Simulation summary

ordered In$_{0.5}$Ga$_{0.5}$Te [I222] was studied in PET-MAD-S 1.6 (machine-learned potential) (remark: doubtful: the cell and its end members may not have kept one structure), where its energy of mixing from InTe and GaTe in the I4/mcm structure equals 3.992 meV/atom. ordered In$_{0.25}$Ga$_{0.75}$Te [I422] was studied in MACE-MPA-0 (machine-learned potential) (remark: doubtful: the cell and its end members may not have kept one structure), where its energy of mixing from InTe and GaTe in the I4/mcm structure equals -14.50 meV/atom.